According to PBEsol energies in the five-frequency model, Sn in the Cu matrix at −0.8 GPa and a temperature of 380 °C (remark: positive pressure is hydrostatic tension) has an activation energy for solute diffusion of 1.83 eV.